Computed values

When LaSiP3 [P21/c] is calculated with DFT-r2SCAN, the mean lattice thermal conductivity with one isotope of each element at 300 K by the Boltzmann equation in r2SCAN is 4.17 W/(m K) and the share of the heat-carrying phonons' scattering that is by four-phonon collisions at 300 K by the Boltzmann equation in r2SCAN is 5 %.
When AlF6LiYb [P-31c, no. 163] is calculated with DFT-r2SCAN, the mean lattice thermal conductivity with one isotope of each element at 300 K by the Boltzmann equation in r2SCAN is 2.72 W/(m K) and the share of the heat-carrying phonons' scattering that is by four-phonon collisions at 300 K by the Boltzmann equation in r2SCAN is 10 %.